formula & symmetry & case & functional & remark & result \\
\hline
AlAuS2(101) & P42/m & d_slab = 4.2 Å & r²SCAN+SOC & doubtful: it includes the strain energy of another functional's geometry & surface formation energy 0.42 J m-2 \\
Ca5S4Se & C2/m & - & HSE12s & - & calculated minimum direct band gap 3.760 eV \\
Cu2Al3Mo & Imm2 & - & PET-OMat-S (machine-learned potential) & - & K_0 132 GPa \\
YBr3 & - & neutral antisite Br on the Y sublattice in a sheet, supercell of 32 atoms & GGA-PBEsol & - & conduction band minimum below the vacuum level 6.40 eV \\
ZnCo3Sc4 & P4/mmm & Cu on the Zn site, on 1 of 4 sublattice sites & r²SCAN+rVV10 & - & near-Fermi-level density of states (DOS, window half-width ≈ 0.4 eV) 0.501 states/eV per atom; electron spin polarization in an energy window around E_F 13.59 %; highest spin magnetic moment among all atomic sites 1.197 μ_B \\
Sn4Pb4Se2SbTe5 & Cm & dopants close together & HSE & - & calculated E_gap (HOMO-LUMO) 0.000 eV \\
CaNaClBr2(100) & Cmcm & d_slab = 6.2 Å & r²SCAN & - & conduction band minimum below the vacuum level 1.55 eV \\
NbLi2O3 & C2/m & vanadium on the Nb site, on 1 of 6 sublattice sites & HSE & - & a-axis length 5.173 angstrom; b lattice parameter 8.820 angstrom; unit-cell edge length c 5.198 angstrom; average nearest-neighbor distance at the 6-coordinate dopant site 2.021 angstrom; change in average atomic volume -1.226 % \\
Ti4O5 & I4/m & Nb substituting for Ti, 1 in 16 & r²SCAN+SOC & - & near-Fermi-level density of states (DOS, window half-width ≈ 0.4 eV) 0.435 states/eV per atom \\
Ga2In2Ca4PN3 & I4mm & - & GGA-PBEsol & - & volume per atom 18.8 A^3/atom \\
RaTe & - & (110) film, about 13 Å thick, with Sr for the outermost Ra & r²SCAN & - & valence band maximum below the vacuum level 4.36 eV \\
MgZn7O8 & Cm & neutral Zn vacancy (site 5 of 7), 32-atom cell, from the pure elements & rev-vdW-DF2 & doubtful: it includes the strain energy of another functional's geometry & ΔE_f 5.63 eV \\
In2Hf6N & Fm-3m & neutral Hf vacancy, supercell of 36 atoms & r²SCAN & - & near-Fermi-level density of states (DOS, window half-width ≈ 0.4 eV) 0.746 states/eV per atom \\
SnCdAg2S2Se2 & Fmm2 & O on the S site, on 1 of 8 sublattice sites & HISS & - & calculated max. energy gap near E_F 1.268 eV; calculated E_gap (HOMO-LUMO) 1.268 eV \\
FrAt & Pm-3m & Br on the At site, on 1 of 16 sublattice sites & LAK & - & calculated max. energy gap near E_F 2.882 eV; calculated E_gap (HOMO-LUMO) 2.882 eV \\
LaZnAl & C2/m & (110) surface, 7.9 Å film & BLYP & doubtful: it includes the strain energy of another functional's geometry & surface formation energy 1.11 J m-2 \\
CoCa5O6 & C2/m & N on the O site (site 2 of 2), on 1 of 18 sublattice sites & r²SCAN & - & a-axis length 5.773 angstrom; b lattice parameter 10.02 angstrom; unit-cell edge length c 5.758 angstrom; average nearest-neighbor distance at the 6-coordinate dopant site 2.356 angstrom; change in average atomic volume 0.686 % \\
Ba8Te2SeSI4 & Immm & - & DFT-LDA & doubtful: it includes the strain energy of another functional's geometry & mixing energy relative to Ba4TeSI2 and Ba4TeSeI2 in the Cmmm structure 0.668 meV per atom \\
Zn4CaSr5(101) & P4/mmm & d_slab = 11.3 Å & r²SCAN & - & surface formation energy 0.68 J m-2 \\
Pt2Fe(10-10) & P63/mmc & d_slab = 14.9 Å & HSE & - & work function 4.57 eV \\
Al4RhLaSi2 & P4/mmm & - & HSEsol & - & near-Fermi-level density of states (DOS, window half-width ≈ 0.4 eV) 0.240 states/eV per atom \\
NiYGe3(100) & Cmmm & d_slab = 8.1 Å & DFT-LDA & - & work function 4.35 eV \\
Ni3Sb & I4/mmm & neutral Ni vacancy (site 2 of 3), supercell of 32 atoms & r²SCAN & - & near-Fermi-level density of states (DOS, window half-width ≈ 0.4 eV) 0.751 states/eV per atom \\
Cd2SSe & P-1 & Br on the S site (site 1 of 2), on 1 of 9 sublattice sites & vdW-DF3-opt2 & - & calculated E_gap (HOMO-LUMO) 0.000 eV \\